Simulation summary

formula; symmetry; case; functional; remark; result
TaWB; P4/mbm; -; r2SCAN+SOC; -; density of states within about 0.4 eV of the Fermi level 0.344 states/eV per atom
Fe3Ni5; Cmmm; -; EV93; -; "density of states within about 0.4 eV of the Fermi level 0.764 states/eV per atom; spin polarisation near the Fermi level -59.82 %; largest spin moment on one atom 2.800 μB"
LaY2Ni4Zn2; C2/m; -; mBEEF; -; density of states within about 0.4 eV of the Fermi level 0.658 states/eV per atom
ZrTaC2; P3m1; neutral zirconium on the tantalum site (site 1 of 3), calculated in a cell of 36 atoms; HSE06 hybrid DFT; -; density of states within about 0.4 eV of the Fermi level 0.212 states/eV per atom
Ba2Zn4Ga3Ge; C222; -; GGA-PBEsol; -; density of states within about 0.4 eV of the Fermi level 0.454 states/eV per atom
Zr2InAl; I4/mmm; silicon replacing aluminum, 1 out of 8; r2SCAN meta-GGA; -; density of states within about 0.4 eV of the Fermi level 0.604 states/eV per atom
La2Au4AgGa3; C222; lithium replacing gold (site 2 of 3), 1 out of 12; r2SCAN+rVV10; -; density of states within about 0.4 eV of the Fermi level 0.545 states/eV per atom
Hf5AlSn2; C2/c; neutral hafnium vacancy defect (6-fold site), calculated in a cell of 32 atoms; HSE12s; -; density of states within about 0.4 eV of the Fermi level 0.715 states/eV per atom
cubic perovskite BaNbO3; Pm-3m; Ta substituting for Nb, 1 in 8; optB88-vdW; doubtful: the k-mesh, or the interpolation on it, may be too coarse; density of states within about 0.4 eV of the Fermi level 0.290 states/eV per atom
Ag6ZnSn2; Immm; neutral Zn-on-Ag antisite (11-fold site), 27-atom cell; GGA-PBEsol; -; density of states within about 0.4 eV of the Fermi level 0.309 states/eV per atom
Ni5AgIn9; P31m; -; GGA-PBEsol; -; "density of states within about 0.4 eV of the Fermi level 0.304 states/eV per atom; shear modulus (Hill average) 49.51 GPa; Young's modulus (Hill average) 128.3 GPa; elastic constant C11 162.3 GPa; elastic constant C12 84.93 GPa; elastic constant C13 59.71 GPa"
Sr2AgPdAu8; P-6m2; -; PBEsol+SOC; doubtful; density of states within about 0.4 eV of the Fermi level 0.316 states/eV per atom
Mn2AgSnSe4; I-42m; Ga substituting for Sn, 1 in 4; GGA-PBEsol; -; "density of states within about 0.4 eV of the Fermi level 0.244 states/eV per atom; net spin moment of the cell 0.000 μB; largest spin moment on one atom 3.908 μB"
Ta3Nb5Pb; Imm2; -; r2SCAN meta-GGA; doubtful: the cells may differ in a second way, such as a distortion that only some of them made, so their differences needn't come from the stated change; "density of states within about 0.4 eV of the Fermi level 0.869 states/eV per atom; energy of mixing from Nb8Pb and Ta8Pb in the I4/mmm structure -2.428 meV/atom"
KOsOCl4; P-1; -; rev-vdW-DF2; doubtful: it relaxed to a cell whose proportions differ from the given one's by over 8%; "density of states within about 0.4 eV of the Fermi level 0.582 states/eV per atom; spin polarisation near the Fermi level -20.28 %; largest spin moment on one atom 0.536 μB"
Hf3RhCu2Al3; P31m; -; r2SCAN+SOC; -; density of states within about 0.4 eV of the Fermi level 0.574 states/eV per atom